Formula, Symmetry, Functional, ΔE_f [eV atom⁻¹]
trigonal ZnVReO7, P-3, r2SCAN+rVV10, -2.01
hexagonal LaCo2Al9, P6/mmm, PBEsol, -0.42